{"compound": "AlF2 adsorbed on Al/Ru-terminated RuAl(110)", "method": "rev-vdW-DF2", "shortest bond from adsorbate Al to surface Ru [Å]": 2.54, "shortest bond from adsorbate Al to surface Al [Å]": 2.71, "shortest bond from adsorbate F to surface Al [Å]": 1.99, "longest Al-F bond length within the adsorbate [Å]": 1.81}